Relaxed structures from a DFT study of Ti substituting for Cu at the coincidence interface of Al-terminated θ-CuAl2(001) with two sheets of graphene

They can include metastable forms and reference structures, such as a clean host or a free molecule. Learned potentials proposed many of the starting structures, and made any amorphous part.

A periodic cell (Al64Cu31Ti), relaxed in r2SCAN+rVV10:
96
Lattice="11.9776 0 0 0 11.9776 0 0 0 9.5793" pbc="T T T"
Cu 3.058 3.043 1.197
Cu 8.937 3.043 1.197
Cu 0.011 5.981 1.196
Cu 6 5.983 1.197
Cu 3.056 8.924 1.195
Cu 8.939 8.927 1.197
Ti 0.016 11.972 1.201
Cu 5.998 11.971 1.197
Al 3.983 0.971 2.419
Al 9.863 1.004 2.416
Al 6.959 2.022 2.405
Al 1.019 2.118 2.421
Al 5.071 3.953 2.405
Al 11.005 3.969 2.418
Al 2.039 5.022 2.408
Al 8.028 5.058 2.406
Al 3.969 6.909 2.404
Al 9.958 6.944 2.407
Al 0.989 7.997 2.417
Al 6.926 8.012 2.405
Al 5.035 9.943 2.405
Al 10.976 9.851 2.418
Al 2.132 10.959 2.419
Al 8.011 10.992 2.419
Cu 3.034 2.993 3.597
Cu 8.986 3.019 3.597
Cu 0.008 5.983 3.604
Cu 5.997 5.984 3.6
Cu 3.011 8.943 3.595
Cu 8.962 8.97 3.598
Cu 0.005 11.97 3.614
Cu 5.999 11.971 3.605
Al 8.056 0.948 4.784
Al 2.057 0.954 4.791
Al 5.062 2.046 4.805
Al 11.024 2.043 4.796
Al 0.962 3.923 4.783
Al 6.953 3.949 4.79
Al 3.967 5.023 4.793
Al 9.937 5.045 4.806
Al 2.058 6.918 4.805
Al 8.031 6.939 4.793
Al 5.045 8.02 4.789
Al 11.034 8.041 4.785
Al 0.97 9.922 4.792
Al 6.932 9.919 4.804
Al 3.941 11.018 4.78
Al 9.94 11.01 4.796
Cu 3.015 2.998 5.988
Cu 8.979 3 5.987
Cu 0.009 5.981 5.985
Cu 5.998 5.984 5.987
Cu 3.014 8.967 5.985
Cu 8.981 8.968 5.987
Cu 0.01 11.972 5.989
Cu 5.999 11.971 5.986
Al 3.941 0.947 7.192
Al 9.938 0.957 7.182
Al 0.969 2.045 7.178
Al 6.932 2.044 7.169
Al 5.044 3.948 7.182
Al 11.032 3.925 7.186
Al 2.06 5.048 7.166
Al 8.033 5.028 7.183
Al 3.963 6.939 7.182
Al 9.937 6.921 7.168
Al 0.963 8.04 7.185
Al 6.956 8.016 7.181
Al 5.062 9.922 7.167
Al 11.027 9.924 7.183
Al 2.058 11.01 7.179
Al 8.058 11.021 7.193
Cu 3.011 3.021 8.376
Cu 8.961 2.998 8.376
Cu 0.009 5.983 8.367
Cu 5.998 5.984 8.374
Cu 3.035 8.971 8.374
Cu 8.989 8.95 8.377
Cu 0.013 11.975 8.364
Cu 5.997 11.972 8.368
Al 2.13 1.009 9.558
Al 8.009 0.978 9.555
Al 5.04 2.024 9.568
Al 10.971 2.113 9.556
Al 0.987 3.966 9.551
Al 6.923 3.954 9.569
Al 9.958 5.023 9.566
Al 3.97 5.057 9.569
Al 2.037 6.945 9.564
Al 8.029 6.912 9.57
Al 5.072 8.013 9.571
Al 11.008 7.998 9.554
Al 1.019 9.847 9.554
Al 6.956 9.94 9.566
Al 3.983 10.993 9.556
Al 9.867 10.967 9.557

A periodic cell (Al60C80Cu29Ti, net moment 1.1 μB), relaxed in r2SCAN+rVV10 with the first 58 atoms held:
170
Lattice="5.9905 5.9905 0 -11.981 5.9905 0 -0.4196 -0.4196 19.7198" pbc="T T T"
C -1.664 1.918 14.944
C -3.055 2.309 14.935
C 0.729 2.502 14.941
C -0.66 2.914 14.92
C -5.859 3.106 14.927
C -7.25 3.51 14.918
C -1.061 4.307 14.917
C -2.451 4.716 14.936
C -7.655 4.902 14.927
C -9.041 5.315 14.938
C -0.06 5.302 14.94
C -5.254 5.507 14.93
C 3.722 5.499 14.941
C 2.335 5.91 14.925
C -2.864 6.102 14.932
C -4.254 6.506 14.918
C -9.45 6.704 14.92
C -10.842 7.105 14.925
C 1.934 7.302 14.92
C -8.452 7.706 14.935
C 0.545 7.71 14.938
C -4.659 7.897 14.932
C -6.044 8.309 14.936
C -2.257 8.504 14.942
C -8.843 9.097 14.944
C -6.454 9.7 14.917
C -7.846 10.1 14.92
C -5.459 10.701 14.94
C -1.261 0.516 14.996
C 1.737 3.51 14.996
C -3.456 3.708 14.985
C -4.858 4.113 14.963
C 1.332 4.911 14.953
C -6.648 5.902 14.963
C -11.84 6.102 14.953
C -0.46 6.701 14.998
C -1.862 7.109 14.981
C -7.053 7.305 14.985
C -3.652 8.898 14.981
C -4.059 10.301 14.998
Cu -1.098 0.675 17.244
Cu 1.895 3.673 17.244
Cu -3.961 3.789 17.232
Cu -6.971 6.799 17.232
Cu -0.973 6.787 17.231
Cu -3.974 9.788 17.231
Al -3.086 1.701 18.49
Al -6.033 2.825 18.484
Al -0.11 2.755 18.494
Al -7.935 4.728 18.484
Al -1.942 4.727 18.487
Al 3.975 4.66 18.494
Al -10.982 5.792 18.486
Al -4.933 5.828 18.483
Al 1.022 5.769 18.486
Al -9.06 7.675 18.49
Al -3.03 7.73 18.478
Al -6.034 8.819 18.487
Al 1.443 2.116 1.116
Al -1.531 3.216 1.109
Al -5.629 5.144 1.083
Al 0.348 5.132 1.113
Al -8.626 6.232 1.096
Al -2.635 6.249 1.093
Al 3.352 6.211 1.12
Al -4.537 8.136 1.098
Al 1.468 8.128 1.098
Al -7.54 9.22 1.099
Al -1.535 9.243 1.103
Al -5.637 11.111 1.12
Cu -0.583 1.176 2.332
Cu -3.579 4.192 2.27
Cu 2.406 4.178 2.291
Cu -6.585 7.182 2.292
Cu -0.584 7.198 2.283
Cu -3.592 10.181 2.294
Al -1.533 5.148 3.45
Al -2.597 2.163 3.499
Al 0.389 3.215 3.495
Al -5.631 3.263 3.455
Al -7.555 5.165 3.484
Al 4.447 5.155 3.51
Al -10.51 6.227 3.514
Al -4.566 6.22 3.465
Al 1.455 6.24 3.46
Al -8.611 8.142 3.488
Al -2.637 8.145 3.461
Al -5.623 9.217 3.477
Cu -0.533 1.208 4.747
Cu -3.581 4.195 4.652
Cu 2.393 4.223 4.678
Cu -6.573 7.193 4.723
Cu -0.583 7.207 4.662
Cu -3.591 10.177 4.706
Al -4.525 2.172 5.789
Al -1.529 3.263 5.83
Al -5.673 5.123 5.797
Al 0.325 5.172 5.817
Al -2.632 6.22 5.779
Al -4.545 8.087 5.776
Al -7.51 9.262 5.768
Al 1.561 2.15 5.893
Al -8.507 6.198 5.865
Al 3.398 6.304 5.855
Al -1.598 9.191 5.856
Al -5.562 11.156 5.945
Cu -3.627 4.261 7.105
Cu 2.372 4.348 7.095
Cu -0.628 7.196 7.109
Cu -0.448 1.208 7.244
Cu -3.693 10.046 7.191
Al -2.865 7.874 8.036
Al -2.592 2.212 8.112
Al 0.294 3.408 8.072
Al -7.503 4.759 8.132
Al 4.576 5.1 8.066
Al -1.61 5.186 8.133
Al -10.017 6.347 8.116
Al 1.488 6.387 8.063
Al -5.811 8.86 8.117
Al -5.438 3.076 8.203
Al -4.94 6.144 8.237
Al -8.562 8.569 8.213
Ti -7.185 6.934 9.68
C -0.354 1.204 11.609
C -3.15 1.995 11.604
C -4.544 2.398 11.606
C -0.757 2.594 11.604
C -2.149 2.997 11.6
C 1.635 3.194 11.609
C 0.246 3.598 11.606
C -4.947 3.787 11.609
C -6.339 4.182 11.62
C 2.642 4.202 11.602
C -2.552 4.391 11.601
C -3.939 4.793 11.606
C -9.153 4.979 11.614
C -0.155 4.991 11.606
C -10.538 5.39 11.612
C -1.547 5.395 11.603
C -6.745 5.578 11.615
C 2.24 5.59 11.599
C -8.146 5.987 11.621
C 0.846 5.993 11.601
C -4.335 6.184 11.599
C 4.633 6.19 11.604
C -5.735 6.588 11.594
C 3.243 6.594 11.605
C -10.945 6.792 11.616
C -1.951 6.785 11.611
C -3.342 7.187 11.608
C -8.553 7.387 11.612
C 0.443 7.385 11.608
C -9.952 7.794 11.614
C -0.948 7.789 11.615
C -6.145 7.987 11.579
C -7.545 8.396 11.593
C -3.751 8.586 11.605
C -5.136 8.996 11.584
C -1.351 9.178 11.622
C -2.751 9.586 11.618
C -7.949 9.795 11.595
C -5.546 10.381 11.598
C -6.946 10.789 11.597
Cu -1.034 0.731 19.63
Cu 1.951 3.734 19.617
Cu -3.99 3.769 19.603
Cu -6.996 6.769 19.607
Cu -1.002 6.771 19.606
Cu -3.999 9.758 19.607

A periodic cell (Al60C80Cu29Ti, net moment 1.3 μB), relaxed in r2SCAN+rVV10 with the first 58 atoms held:
170
Lattice="5.9905 5.9905 0 -11.981 5.9905 0 -0.4196 -0.4196 19.7198" pbc="T T T"
C -1.664 1.918 14.944
C -3.055 2.309 14.935
C 0.729 2.502 14.941
C -0.66 2.914 14.92
C -5.859 3.106 14.927
C -7.25 3.51 14.918
C -1.061 4.307 14.917
C -2.451 4.716 14.936
C -7.655 4.902 14.927
C -9.041 5.315 14.938
C -0.06 5.302 14.94
C -5.254 5.507 14.93
C 3.722 5.499 14.941
C 2.335 5.91 14.925
C -2.864 6.102 14.932
C -4.254 6.506 14.918
C -9.45 6.704 14.92
C -10.842 7.105 14.925
C 1.934 7.302 14.92
C -8.452 7.706 14.935
C 0.545 7.71 14.938
C -4.659 7.897 14.932
C -6.044 8.309 14.936
C -2.257 8.504 14.942
C -8.843 9.097 14.944
C -6.454 9.7 14.917
C -7.846 10.1 14.92
C -5.459 10.701 14.94
C -1.261 0.516 14.996
C 1.737 3.51 14.996
C -3.456 3.708 14.985
C -4.858 4.113 14.963
C 1.332 4.911 14.953
C -6.648 5.902 14.963
C -11.84 6.102 14.953
C -0.46 6.701 14.998
C -1.862 7.109 14.981
C -7.053 7.305 14.985
C -3.652 8.898 14.981
C -4.059 10.301 14.998
Cu -1.098 0.675 17.244
Cu 1.895 3.673 17.244
Cu -3.961 3.789 17.232
Cu -6.971 6.799 17.232
Cu -0.973 6.787 17.231
Cu -3.974 9.788 17.231
Al -3.086 1.701 18.49
Al -6.033 2.825 18.484
Al -0.11 2.755 18.494
Al -7.935 4.728 18.484
Al -1.942 4.727 18.487
Al 3.975 4.66 18.494
Al -10.982 5.792 18.486
Al -4.933 5.828 18.483
Al 1.022 5.769 18.486
Al -9.06 7.675 18.49
Al -3.03 7.73 18.478
Al -6.034 8.819 18.487
Al 1.443 2.118 1.116
Al -1.545 3.224 1.097
Al -5.628 5.133 1.083
Al 0.356 5.12 1.127
Al -8.632 6.227 1.092
Al -2.631 6.231 1.102
Al 3.339 6.205 1.12
Al -4.532 8.122 1.097
Al 1.464 8.121 1.112
Al -7.539 9.211 1.098
Al -1.536 9.224 1.109
Al -5.644 11.107 1.1
Cu -0.601 1.183 2.287
Cu -3.584 4.187 2.285
Cu 2.411 4.169 2.322
Cu -6.587 7.167 2.276
Cu -0.587 7.171 2.295
Cu -3.594 10.166 2.292
Al -2.627 2.134 3.473
Al -5.61 3.197 3.489
Al 0.373 3.222 3.49
Al -7.553 5.117 3.461
Al -1.55 5.146 3.483
Al 4.452 5.142 3.508
Al -10.547 6.201 3.458
Al -4.535 6.224 3.462
Al 1.44 6.214 3.503
Al -8.624 8.124 3.485
Al -2.626 8.139 3.471
Al -5.624 9.205 3.477
Cu -0.593 1.193 4.682
Cu -3.563 4.163 4.667
Cu 2.434 4.195 4.725
Cu -6.6 7.146 4.666
Cu -0.603 7.164 4.704
Cu -3.587 10.152 4.719
Al -5.646 5.073 5.747
Al -1.514 3.252 5.835
Al -8.705 6.206 5.777
Al -4.589 8.129 5.8
Al -7.451 9.212 5.827
Al -1.582 9.201 5.812
Al -5.545 11.139 5.809
Al -4.583 2.148 5.878
Al 1.456 2.179 5.853
Al 0.39 5.155 5.877
Al -2.66 6.248 5.861
Al 3.378 6.255 5.909
Cu -0.584 1.224 7.134
Cu -3.597 4.177 7.114
Cu -6.734 6.92 7.096
Cu 2.527 4.274 7.196
Cu -0.697 7.229 7.196
Al -5.81 3.422 8.042
Al -2.685 2.113 8.102
Al 0.423 3.295 8.135
Al 4.928 4.949 8.066
Al -1.497 5.074 8.096
Al -4.554 6.162 8.065
Al 1.408 6.319 8.15
Al -10.477 6.45 8.139
Al -8.551 8.218 8.146
Al -2.881 8.317 8.13
Al -8.006 4.997 8.17
Al -5.663 8.657 8.266
Ti -4.214 10.283 9.695
C -1.386 0.502 11.626
C 1.01 1.113 11.616
C -0.379 1.509 11.623
C 2.014 2.106 11.625
C -3.176 2.297 11.616
C -4.568 2.7 11.613
C -0.781 2.897 11.621
C -2.174 3.299 11.615
C -7.357 3.49 11.613
C 1.613 3.497 11.628
C 0.222 3.9 11.623
C -4.971 4.09 11.617
C 4.006 4.098 11.63
C -6.363 4.493 11.62
C 2.617 4.5 11.627
C -2.577 4.69 11.609
C -3.967 5.094 11.614
C 5 5.101 11.621
C -9.163 5.295 11.608
C -0.18 5.292 11.615
C -10.564 5.704 11.611
C -1.573 5.695 11.605
C -6.771 5.892 11.623
C 2.215 5.89 11.619
C -8.156 6.302 11.61
C 0.822 6.294 11.608
C -4.37 6.485 11.619
C -5.771 6.892 11.628
C 3.218 6.894 11.624
C -1.976 7.084 11.61
C -3.367 7.479 11.617
C -8.567 7.687 11.618
C 0.419 7.688 11.607
C -0.97 8.09 11.609
C -6.182 8.276 11.624
C -7.567 8.688 11.627
C -3.772 8.877 11.619
C -5.174 9.285 11.622
C -2.763 9.885 11.617
C -5.581 10.685 11.624
Cu -1.039 0.736 19.613
Cu 1.954 3.73 19.628
Cu -3.998 3.766 19.603
Cu -6.994 6.764 19.598
Cu -1 6.762 19.614
Cu -3.998 9.754 19.612

A periodic cell (Al60C80Cu29Ti), relaxed in r2SCAN+rVV10 with the first 58 atoms held:
170
Lattice="5.9905 5.9905 0 -11.981 5.9905 0 -0.4196 -0.4196 19.7198" pbc="T T T"
C -1.664 1.918 14.944
C -3.055 2.309 14.935
C 0.729 2.502 14.941
C -0.66 2.914 14.92
C -5.859 3.106 14.927
C -7.25 3.51 14.918
C -1.061 4.307 14.917
C -2.451 4.716 14.936
C -7.655 4.902 14.927
C -9.041 5.315 14.938
C -0.06 5.302 14.94
C -5.254 5.507 14.93
C 3.722 5.499 14.941
C 2.335 5.91 14.925
C -2.864 6.102 14.932
C -4.254 6.506 14.918
C -9.45 6.704 14.92
C -10.842 7.105 14.925
C 1.934 7.302 14.92
C -8.452 7.706 14.935
C 0.545 7.71 14.938
C -4.659 7.897 14.932
C -6.044 8.309 14.936
C -2.257 8.504 14.942
C -8.843 9.097 14.944
C -6.454 9.7 14.917
C -7.846 10.1 14.92
C -5.459 10.701 14.94
C -1.261 0.516 14.996
C 1.737 3.51 14.996
C -3.456 3.708 14.985
C -4.858 4.113 14.963
C 1.332 4.911 14.953
C -6.648 5.902 14.963
C -11.84 6.102 14.953
C -0.46 6.701 14.998
C -1.862 7.109 14.981
C -7.053 7.305 14.985
C -3.652 8.898 14.981
C -4.059 10.301 14.998
Cu -1.098 0.675 17.244
Cu 1.895 3.673 17.244
Cu -3.961 3.789 17.232
Cu -6.971 6.799 17.232
Cu -0.973 6.787 17.231
Cu -3.974 9.788 17.231
Al -3.086 1.701 18.49
Al -6.033 2.825 18.484
Al -0.11 2.755 18.494
Al -7.935 4.728 18.484
Al -1.942 4.727 18.487
Al 3.975 4.66 18.494
Al -10.982 5.792 18.486
Al -4.933 5.828 18.483
Al 1.022 5.769 18.486
Al -9.06 7.675 18.49
Al -3.03 7.73 18.478
Al -6.034 8.819 18.487
Al 1.45 2.113 1.097
Al -1.552 3.224 1.069
Al -5.645 5.136 1.072
Al 0.345 5.107 1.102
Al -8.624 6.229 1.103
Al -2.648 6.242 1.078
Al 3.342 6.214 1.092
Al -4.529 8.143 1.109
Al 1.457 8.124 1.085
Al -7.529 9.219 1.094
Al -1.545 9.224 1.12
Al -5.63 11.123 1.119
Cu -3.61 4.197 2.239
Cu -0.594 1.196 2.311
Cu 2.418 4.174 2.285
Cu -6.577 7.176 2.279
Cu -0.586 7.163 2.296
Cu -3.586 10.186 2.31
Al -2.669 2.13 3.383
Al -5.659 3.227 3.445
Al -1.572 5.148 3.413
Al 0.408 3.241 3.45
Al -7.563 5.157 3.485
Al 4.466 5.159 3.468
Al -10.548 6.229 3.498
Al -4.54 6.218 3.454
Al 1.462 6.208 3.471
Al -8.604 8.129 3.494
Al -2.623 8.15 3.491
Al -5.602 9.211 3.486
Cu -3.647 4.171 4.633
Cu -0.577 1.245 4.733
Cu 2.475 4.187 4.679
Cu -6.561 7.165 4.66
Cu -0.613 7.153 4.689
Cu -3.596 10.195 4.726
Al -1.523 3.397 5.486
Al -5.629 5.079 5.815
Al 0.527 5.167 5.832
Al -4.491 8.096 5.823
Al 1.432 8.081 5.758
Al -7.42 9.24 5.8
Al 1.496 2.195 5.886
Al -2.643 6.129 5.879
Al -8.597 6.249 5.877
Al 3.41 6.233 5.853
Al -1.543 9.174 5.869
Al -5.602 11.258 5.931
Cu -3.498 3.983 7.144
Cu 2.592 4.229 7.117
Cu -6.484 7.109 7.098
Cu -0.65 6.998 7.157
Cu -3.566 10.214 7.19
Ti -0.789 1.695 7.364
Al -1.214 4.506 7.942
Al -5.697 3.145 8.087
Al -7.439 5.07 8.098
Al -4.414 6.133 8.077
Al -10.473 6.412 8.136
Al -2.692 8.095 8.114
Al -5.596 9.165 8.11
Al 4.677 5.185 8.15
Al -8.336 8.208 8.178
Al -3.25 1.74 8.268
Al 1.082 5.807 8.454
Al 1.071 3.084 8.561
C -3.127 2.233 11.646
C -4.521 2.638 11.642
C -2.124 3.237 11.647
C -7.32 3.432 11.649
C -4.925 4.031 11.644
C -6.317 4.435 11.649
C -2.529 4.629 11.64
C -3.921 5.034 11.637
C -9.117 5.228 11.638
C -10.51 5.633 11.64
C -1.526 5.633 11.647
C -6.72 5.827 11.642
C -8.114 6.231 11.641
C -4.325 6.427 11.64
C -5.717 6.831 11.637
C -1.93 7.026 11.649
C -3.322 7.431 11.648
C -8.518 7.624 11.65
C 0.466 7.625 11.649
C -0.926 8.03 11.649
C -6.122 8.223 11.635
C -7.515 8.628 11.643
C -3.725 8.823 11.643
C -5.118 9.227 11.633
C -2.722 9.826 11.643
C -5.523 10.62 11.641
C -1.329 0.437 11.661
C -0.327 1.44 11.662
C -0.733 2.832 11.661
C 1.666 3.431 11.661
C 0.27 3.835 11.666
C 2.671 4.436 11.662
C -0.134 5.228 11.661
C 2.267 5.827 11.66
C 0.871 6.232 11.652
C 3.269 6.83 11.66
C -10.915 7.026 11.659
C -9.911 8.027 11.664
C -7.919 10.021 11.652
C -6.915 11.025 11.651
Cu -1.034 0.734 19.624
Cu 1.954 3.734 19.614
Cu -4.006 3.774 19.577
Cu -6.992 6.767 19.602
Cu -1.001 6.761 19.616
Cu -3.998 9.76 19.614

A periodic cell (Al60C80Cu30), relaxed in r2SCAN+rVV10 with the first 58 atoms held:
170
Lattice="5.9905 5.9905 0 -11.981 5.9905 0 -0.4196 -0.4196 19.7198" pbc="T T T"
C -1.664 1.918 14.944
C -3.055 2.309 14.935
C 0.729 2.502 14.941
C -0.66 2.914 14.92
C -5.859 3.106 14.927
C -7.25 3.51 14.918
C -1.061 4.307 14.917
C -2.451 4.716 14.936
C -7.655 4.902 14.927
C -9.041 5.315 14.938
C -0.06 5.302 14.94
C -5.254 5.507 14.93
C 3.722 5.499 14.941
C 2.335 5.91 14.925
C -2.864 6.102 14.932
C -4.254 6.506 14.918
C -9.45 6.704 14.92
C -10.842 7.105 14.925
C 1.934 7.302 14.92
C -8.452 7.706 14.935
C 0.545 7.71 14.938
C -4.659 7.897 14.932
C -6.044 8.309 14.936
C -2.257 8.504 14.942
C -8.843 9.097 14.944
C -6.454 9.7 14.917
C -7.846 10.1 14.92
C -5.459 10.701 14.94
C -1.261 0.516 14.996
C 1.737 3.51 14.996
C -3.456 3.708 14.985
C -4.858 4.113 14.963
C 1.332 4.911 14.953
C -6.648 5.902 14.963
C -11.84 6.102 14.953
C -0.46 6.701 14.998
C -1.862 7.109 14.981
C -7.053 7.305 14.985
C -3.652 8.898 14.981
C -4.059 10.301 14.998
Cu -1.098 0.675 17.244
Cu 1.895 3.673 17.244
Cu -3.961 3.789 17.232
Cu -6.971 6.799 17.232
Cu -0.973 6.787 17.231
Cu -3.974 9.788 17.231
Al -3.086 1.701 18.49
Al -6.033 2.825 18.484
Al -0.11 2.755 18.494
Al -7.935 4.728 18.484
Al -1.942 4.727 18.487
Al 3.975 4.66 18.494
Al -10.982 5.792 18.486
Al -4.933 5.828 18.483
Al 1.022 5.769 18.486
Al -9.06 7.675 18.49
Al -3.03 7.73 18.478
Al -6.034 8.819 18.487
Al 1.437 2.111 1.112
Al -1.545 3.215 1.1
Al -5.629 5.134 1.087
Al 0.342 5.121 1.11
Al -8.627 6.229 1.099
Al -2.635 6.23 1.101
Al 3.33 6.206 1.112
Al -4.529 8.126 1.099
Al 1.46 8.124 1.101
Al -7.543 9.213 1.099
Al -1.531 9.226 1.107
Al -5.642 11.105 1.109
Cu -0.607 1.17 2.299
Cu -3.585 4.179 2.284
Cu 2.39 4.164 2.299
Cu -6.581 7.175 2.283
Cu -0.588 7.174 2.29
Cu -3.586 10.172 2.288
Al -2.627 2.143 3.478
Al -5.617 3.213 3.474
Al 0.365 3.202 3.49
Al -7.545 5.143 3.471
Al -1.553 5.141 3.475
Al 4.423 5.136 3.489
Al -10.547 6.206 3.478
Al -4.55 6.209 3.464
Al 1.437 6.204 3.479
Al -8.618 8.134 3.476
Al -2.622 8.138 3.47
Al -5.62 9.206 3.472
Cu -0.593 1.175 4.699
Cu -3.587 4.178 4.678
Cu 2.397 4.176 4.698
Cu -6.582 7.173 4.676
Cu -0.593 7.173 4.687
Cu -3.586 10.167 4.683
Al -4.531 2.129 5.84
Al -1.538 3.227 5.843
Al -5.643 5.12 5.827
Al -8.632 6.229 5.837
Al -2.642 6.225 5.838
Al -4.534 8.117 5.834
Al -7.529 9.219 5.84
Al -1.538 9.219 5.842
Al 1.455 2.132 5.86
Al 0.347 5.126 5.853
Al 3.352 6.223 5.862
Al -5.636 11.109 5.851
Cu -3.593 4.177 7.122
Cu -6.584 7.167 7.121
Cu -0.596 7.173 7.138
Cu -3.587 10.165 7.13
Cu -0.586 1.176 7.158
Cu 2.4 4.183 7.154
Al -2.658 2.124 8.11
Al -5.666 3.259 8.089
Al 0.307 3.275 8.098
Al -7.508 5.101 8.091
Al -1.535 5.11 8.103
Al 4.504 5.067 8.094
Al -4.517 6.242 8.082
Al -10.466 6.26 8.091
Al 1.493 6.279 8.094
Al -8.637 8.108 8.108
Al -2.683 8.085 8.086
Al -5.64 9.215 8.107
C -0.703 1.008 11.613
C -2.096 1.411 11.61
C 0.3 2.011 11.612
C -4.897 2.207 11.606
C -2.5 2.806 11.604
C -3.894 3.21 11.606
C -0.105 3.404 11.611
C -1.497 3.808 11.609
C -6.694 4.004 11.62
C 2.291 4.004 11.613
C -8.086 4.407 11.612
C 0.899 4.407 11.61
C -4.298 4.603 11.613
C -5.691 5.006 11.619
C 3.295 5.006 11.612
C -10.887 5.202 11.606
C -1.902 5.201 11.603
C -3.295 5.606 11.612
C -8.491 5.801 11.606
C 0.495 5.801 11.605
C -9.884 6.205 11.607
C -0.898 6.205 11.604
C -6.095 6.399 11.613
C 2.892 6.399 11.612
C -7.487 6.803 11.606
C 1.498 6.804 11.606
C -3.699 6.998 11.618
C -5.091 7.402 11.612
C -10.289 7.598 11.613
C -1.302 7.598 11.61
C -2.696 8.001 11.613
C -7.892 8.197 11.605
C -9.287 8.601 11.61
C -0.299 8.601 11.612
C -5.496 8.796 11.603
C -6.889 9.2 11.609
C -3.099 9.395 11.61
C -4.492 9.799 11.604
C -7.293 10.593 11.612
C -6.29 11.596 11.612
Cu -1.041 0.731 19.62
Cu 1.95 3.73 19.621
Cu -3.997 3.766 19.606
Cu -6.994 6.764 19.605
Cu -1.004 6.763 19.611
Cu -3.997 9.756 19.61

A periodic cell (Al60C80Cu29Ti), relaxed in r2SCAN+rVV10 with the first 58 atoms held:
170
Lattice="5.9905 5.9905 0 -11.981 5.9905 0 -0.4196 -0.4196 19.7198" pbc="T T T"
C -1.664 1.918 14.944
C -3.055 2.309 14.935
C 0.729 2.502 14.941
C -0.66 2.914 14.92
C -5.859 3.106 14.927
C -7.25 3.51 14.918
C -1.061 4.307 14.917
C -2.451 4.716 14.936
C -7.655 4.902 14.927
C -9.041 5.315 14.938
C -0.06 5.302 14.94
C -5.254 5.507 14.93
C 3.722 5.499 14.941
C 2.335 5.91 14.925
C -2.864 6.102 14.932
C -4.254 6.506 14.918
C -9.45 6.704 14.92
C -10.842 7.105 14.925
C 1.934 7.302 14.92
C -8.452 7.706 14.935
C 0.545 7.71 14.938
C -4.659 7.897 14.932
C -6.044 8.309 14.936
C -2.257 8.504 14.942
C -8.843 9.097 14.944
C -6.454 9.7 14.917
C -7.846 10.1 14.92
C -5.459 10.701 14.94
C -1.261 0.516 14.996
C 1.737 3.51 14.996
C -3.456 3.708 14.985
C -4.858 4.113 14.963
C 1.332 4.911 14.953
C -6.648 5.902 14.963
C -11.84 6.102 14.953
C -0.46 6.701 14.998
C -1.862 7.109 14.981
C -7.053 7.305 14.985
C -3.652 8.898 14.981
C -4.059 10.301 14.998
Cu -1.098 0.675 17.244
Cu 1.895 3.673 17.244
Cu -3.961 3.789 17.232
Cu -6.971 6.799 17.232
Cu -0.973 6.787 17.231
Cu -3.974 9.788 17.231
Al -3.086 1.701 18.49
Al -6.033 2.825 18.484
Al -0.11 2.755 18.494
Al -7.935 4.728 18.484
Al -1.942 4.727 18.487
Al 3.975 4.66 18.494
Al -10.982 5.792 18.486
Al -4.933 5.828 18.483
Al 1.022 5.769 18.486
Al -9.06 7.675 18.49
Al -3.03 7.73 18.478
Al -6.034 8.819 18.487
Al 1.437 2.106 1.094
Al -1.557 3.211 1.111
Al 0.326 5.121 1.091
Al -5.617 5.152 1.099
Al -8.613 6.233 1.085
Al -2.635 6.231 1.102
Al 3.317 6.217 1.086
Al -4.519 8.128 1.089
Al 1.46 8.141 1.107
Al -7.548 9.217 1.07
Al -1.519 9.233 1.103
Al -5.639 11.09 1.102
Cu 2.368 4.179 2.25
Cu -0.601 1.158 2.304
Cu -3.585 4.192 2.305
Cu -6.571 7.196 2.304
Cu -0.584 7.174 2.28
Cu -3.562 10.178 2.28
Al 4.408 5.141 3.422
Al -8.656 8.114 3.385
Al -5.579 9.236 3.445
Al -2.625 2.155 3.496
Al -5.602 3.221 3.482
Al 0.325 3.215 3.454
Al -7.509 5.165 3.461
Al -1.57 5.151 3.482
Al -10.521 6.208 3.473
Al -4.557 6.226 3.492
Al 1.452 6.212 3.459
Al -2.613 8.128 3.485
Cu 2.341 4.167 4.644
Cu -0.614 1.154 4.701
Cu -3.597 4.202 4.72
Cu -6.572 7.234 4.729
Cu -0.57 7.162 4.656
Cu -3.515 10.168 4.673
Al -7.513 9.386 5.49
Al -4.483 2.097 5.82
Al 1.429 2.092 5.762
Al 0.36 5.077 5.823
Al -8.58 6.221 5.849
Al -1.43 9.232 5.797
Al -5.461 11.153 5.833
Al -1.545 3.181 5.872
Al -5.61 5.26 5.921
Al 3.36 6.123 5.897
Al -2.605 6.242 5.867
Al -4.498 8.171 5.88
Cu -0.488 7.104 7.088
Cu -3.407 10.189 7.107
Cu -0.627 1.01 7.182
Cu 2.497 3.983 7.16
Cu -3.569 4.214 7.181
Ti -6.79 7.673 7.359
Al -7.192 10.485 7.953
Al -2.683 2.108 8.126
Al -5.598 3.17 8.097
Al 0.273 3.188 8.085
Al -1.483 5.1 8.118
Al -7.321 5.17 8.133
Al 1.576 6.142 8.083
Al -4.49 6.39 8.126
Al -9.269 7.712 8.248
Al -2.349 8.18 8.16
Al -10.875 5.755 8.457
Al -4.92 9.035 8.568
C -3.079 2.26 11.631
C -4.472 2.665 11.631
C -0.682 2.859 11.643
C -2.075 3.264 11.632
C 1.714 3.459 11.648
C 0.321 3.863 11.641
C -4.876 4.058 11.644
C 2.717 4.461 11.64
C -2.48 4.656 11.631
C -3.873 5.06 11.641
C -0.083 5.255 11.632
C -1.476 5.66 11.63
C 2.314 5.854 11.632
C 0.92 6.259 11.626
C 3.317 6.857 11.639
C -1.881 7.053 11.647
C 0.515 7.652 11.631
C -0.877 8.056 11.646
C -7.872 10.047 11.648
C -1.282 0.463 11.654
C -0.279 1.467 11.657
C -7.272 3.459 11.66
C -6.269 4.462 11.661
C -9.068 5.255 11.666
C -10.463 5.661 11.669
C -6.673 5.854 11.666
C -8.066 6.258 11.664
C -4.277 6.453 11.654
C -5.671 6.857 11.663
C -10.868 7.054 11.668
C -3.273 7.456 11.661
C -8.471 7.651 11.66
C -9.864 8.056 11.659
C -6.077 8.248 11.66
C -7.468 8.654 11.656
C -3.676 8.849 11.664
C -5.072 9.253 11.656
C -2.673 9.853 11.666
C -5.478 10.648 11.672
C -6.869 11.051 11.659
Cu -1.036 0.727 19.625
Cu 1.942 3.735 19.591
Cu -3.998 3.771 19.609
Cu -6.988 6.765 19.611
Cu -1.002 6.767 19.606
Cu -3.994 9.759 19.605
